DFT results

MgZn2S3 (Cmc2_1) / HSE06 with spin-orbit coupling where it matters, at 300 K / density-of-states mass of the holes in HSE06: 1.73 mₑ
Ag2MgSiTe4 (I-4), carriers: holes / HSE06 with spin-orbit coupling where it matters, at 300 K / density-of-states mass of the holes in HSE06: 0.61 mₑ
LaCuOTe (P4/nmm) / HSE06 with spin-orbit coupling where it matters, at 300 K / density-of-states mass of the holes in HSE06: 0.54 mₑ
Cu2MgSiTe4 (I-42m) / HSE06 with spin-orbit coupling where it matters, at 300 K / density-of-states mass of the holes in HSE06: 0.59 mₑ
InGa3N4 (Cm) / HSE06 with spin-orbit coupling where it matters, at 300 K / density-of-states mass of the holes in HSE06: 1.32 mₑ
MgZnSi2P4 (I-4) / HSE06 with spin-orbit coupling where it matters, at 300 K / density-of-states mass of the holes in HSE06: 0.52 mₑ
zincblende indium phosphide / HSE06 with spin-orbit coupling where it matters, at 300 K / density-of-states mass of the holes in HSE06: 0.89 mₑ
HoInTe2 (R-3m) / HSE06 with spin-orbit coupling where it matters, at 300 K (remark: without spin-orbit coupling) / density-of-states mass of the holes in HSE06: 0.15 mₑ
CuGeAsTe (I212121), carriers: holes / HSE06 with spin-orbit coupling where it matters, at 300 K / density-of-states mass of the holes in HSE06: 0.21 mₑ
Cu2InAlS4 (I-4) / HSE06 with spin-orbit coupling where it matters, at 300 K / density-of-states mass of the holes in HSE06: 2.29 mₑ
Ga5As3Te3 (Pmm2) / HSE06 with spin-orbit coupling where it matters, at 300 K / density-of-states mass of the holes in HSE06: 0.65 mₑ
Ag2CdGeTe3Se (Cm) / HSE06 with spin-orbit coupling where it matters, at 300 K / density-of-states mass of the holes in HSE06: 0.36 mₑ
Ca3Hg2Se5 (I-4m2) / HSE06 with spin-orbit coupling where it matters, at 300 K / density-of-states mass of the holes in HSE06: 1.55 mₑ
BeCdSi2P4 (I-4) / HSE06 with spin-orbit coupling where it matters, at 300 K / density-of-states mass of the holes in HSE06: 0.68 mₑ
HgZn4S5 (I-4) / HSE06 with spin-orbit coupling where it matters, at 300 K / density-of-states mass of the holes in HSE06: 1.54 mₑ
stannite copper zinc germanium sulfide / HSE06 with spin-orbit coupling where it matters, at 300 K / density-of-states mass of the holes in HSE06: 1.21 mₑ
Ga3AlP4 (I-42m) / HSE06 with spin-orbit coupling where it matters, at 300 K / density-of-states mass of the holes in HSE06: 0.96 mₑ
Cu2BeSiTe4 (I-42m) / HSE06 with spin-orbit coupling where it matters, at 300 K / density-of-states mass of the holes in HSE06: 0.28 mₑ
Er2HfS5 (Pnma) / HSE06 with spin-orbit coupling where it matters, at 300 K (remark: without spin-orbit coupling) / density-of-states mass of the holes in HSE06: 0.71 mₑ
Ca2CdP2 (Cmc21) / HSE06 with spin-orbit coupling where it matters, at 300 K / density-of-states mass of the holes in HSE06: 0.62 mₑ
LuAP perovskite / HSE06 with spin-orbit coupling where it matters, at 300 K / density-of-states mass of the holes in HSE06: 2.08 mₑ
Sc2TeSe2 (Immm) / HSE06 with spin-orbit coupling where it matters, at 300 K / density-of-states mass of the holes in HSE06: 0.30 mₑ
Cu2CdGeTe2S2 (C2) / HSE06 with spin-orbit coupling where it matters, at 300 K / density-of-states mass of the holes in HSE06: 0.47 mₑ
chalcopyrite magnesium germanium arsenide / HSE06 with spin-orbit coupling where it matters, at 300 K / density-of-states mass of the holes in HSE06: 0.32 mₑ